We ran rev-vdW-DF2 on enol acetylacetone adsorbed on clean Pt(111) (associative (non-dissociative) adsorption at 0.94 nm⁻²) and found that its closest bonding distance of adsorbate C to surface Pt is 2.15 Å.